[r2SCAN] hexagonal lanthanum oxide in P-3m1, vanadium atom occupying a lanthanum lattice site, charge +2 (remark: such values missed their lab check, which had only other elements): initial-state La 3d binding-energy shift from the perfect crystal (mean over 2 atoms 3.4 Å from the defect's centre) = 0.32 eV, initial-state La 3d binding-energy shift from the perfect crystal (one atom 3.5 Å from the defect's centre) = 0.37 eV, initial-state La 3d binding-energy shift from the perfect crystal (mean over 5 atoms 4.0 Å from the defect's centre) = 0.31 eV